First-principles data

When an O atom (bonded to 3 In; 3.08 Å from the defect) at an O vacancy (charge 0; the missing O was bonded to 4 In; nearest metals In at 1.7 Å, In at 2.1 Å, In at 2.1 Å, In at 2.3 Å and Ga at 3.3 Å) in amorphous In-Ga-Zn oxide (In:Ga:Zn = 3:2:1) is calculated with r2SCAN (remark: such values missed their lab check; a learned potential made the glass), the ¹⁷O quadrupole coupling C_Q (eQV_zz/h) is 5.88 MHz and the EFG asymmetry parameter η is 0.47.